Calculated properties

We ran HSE on barium replacing cesium in Cs2TaBr2I4 (C2/m, monoclinic) (1 in 8) and found that its density of states within about 0.4 eV of the Fermi level is 0.317 states/eV per atom.

We ran TASK on a (11-20) slab of KGeVCl6 (P312, trigonal) (13.0 Å film) and found that its magnetic moment is 0.22 μB/atom.

When a (110) slab of Au3Sn2Bi2 (C2/m, monoclinic) (4.0 Å film) is calculated with BEEF-vdW, the work function is 4.30 eV.

When a neutral scandium vacancy defect (next to 1 Au, 3 S and 2 Se) in Sc4AuSeS2 (P2/m, monoclinic) (32-atom cell) is calculated with HISS, the density of states within about 0.4 eV of the Fermi level is 0.392 states/eV per atom.

We ran r²SCAN+SOC on Mg5Rh6Bi (Cmmm, orthorhombic) and found that its density of states within about 0.4 eV of the Fermi level is 0.359 states/eV per atom.

We ran GGA-PBEsol on Cs2IrClBr5 (I4mm, tetragonal) and found that its density of states within about 0.2 eV of the Fermi level is 0.808 states/eV per atom, its spin polarisation near the Fermi level is -63.96 %, its shear modulus (Hill average) is 5.89 GPa, its Young's modulus (Hill average) is 15.12 GPa, its elastic constant C11 is 21.06 GPa and its elastic constant C12 is 4.80 GPa.

When a neutral Co-on-Zn antisite (site 2 of 4) in MgCoZn12 (C2/m) (28-atom cell) is calculated with r²SCAN, the mean outward shift of the defect site's first shell of neighbours is -0.083 Å and the largest shift of a host atom is 0.490 Å.

We ran OFR2 on Cu2GeS3 (Cmc21, orthorhombic) (remark: doubtful) and found that its hole mass (harmonic mean over directions) is 0.948 m_e.

We ran r²SCAN0 on Ca2LaInSe2S2 (P2/m, monoclinic) and found that its volume is 27.1 Å³/atom.

We ran r²SCAN on a neutral chlorine vacancy defect (site 2 of 2) in Fr4AuCl3 (Cmmm, orthorhombic) (32-atom cell) and found that its net spin moment of the cell is 1 μB and its largest spin moment on one atom is 0.020 μB.

When Co4PdNi (Amm2, orthorhombic) is calculated with HISS (remark: doubtful: the run may have ended in a false, metastable or unconverged electronic or spin state), the density of states within about 0.2 eV of the Fermi level is 0.209 states/eV per atom, the spin polarisation near the Fermi level is -6.02 % and the largest spin moment on one atom is 2.253 μB.

When SnIr2O6 (C2/m) is calculated with r²SCAN+D3(BJ), the calculated band gap is 0.00 eV.

When a (11-20) slab of Hg2Zn3Se3Te2 (R3m, rhombohedral) (8.5 Å film) is calculated with r²SCAN, the electron affinity is 4.11 eV.

When a neutral Sn vacancy in CrSnO2 (P63/mmc) (32-atom cell) is calculated with r²SCAN+rVV10, the net spin moment of the cell is 23.66 μB and the largest spin moment on one atom is 2.617 μB.

We ran PET-OMat-S (machine-learned potential) on cobalt replacing aluminum in CsCl-type PdAl (1 in 16) and found that its substitution energy is 1.71 eV.

When a neutral cadmium vacancy defect (site 1 of 4) in Cd4Hg2S3Te3 (P1, triclinic) (24-atom cell) is calculated with TPSS, the calculated gap between filled and empty levels is 0.000 eV.

We ran rVV10 on PtV2Se6 (C2/m, monoclinic) and found that its volume is 21.5 Å³/atom.

We ran r²SCANh on a neutral tin vacancy defect in SrMnSn (P4/nmm, tetragonal) (24-atom cell) and found that its calculated gap between filled and empty levels is 0.000 eV and its largest spin moment on one atom is 4.591 μB.

We ran GGA-PBEsol on a (001) film of NiAu2Zn2 (about 11 Å thick (on the ordered crystal's own axes), with Li for the outermost Zn) and found that its density of states within about 0.2 eV of the Fermi level is 0.409 states/eV per atom.

We ran r²SCAN+rVV10 on a sheet of InSbTe2 (P21/m, monoclinic) (1 layer) and found that its cleavage energy is 0.49 J/m2.

We ran r²SCAN+rVV10 on rhenium replacing technetium in Ag2TcI6 (R-3, rhombohedral) (1 in 4) and found that its density of states within about 0.4 eV of the Fermi level is 0.248 states/eV per atom, its spin polarisation near the Fermi level is -18.73 % and its largest spin moment on one atom is 2.387 μB.

When a neutral aluminum vacancy defect (next to 6 Al and 8 Ru) in Ru3IrCu2Al6 (P4/mmm, tetragonal) (48-atom cell, from the pure elements) is calculated with GGA-PBEsol, the formation energy is 4.75 eV.

We ran MACE-MPA-0 (machine-learned potential) on Ag8Sb (I4/mmm, tetragonal) and found that its elastic constant C44 is 30.18 GPa, its Poisson's ratio (Hill average) is 0.376, its longitudinal speed of sound in a polycrystal is 3.229 km/s, its transverse speed of sound in a polycrystal is 1.441 km/s and its elastic Debye temperature is 182.0 K.

We ran LDA on YScAlInN4 (Cm) and found that its electron effective mass is 0.48 m_e.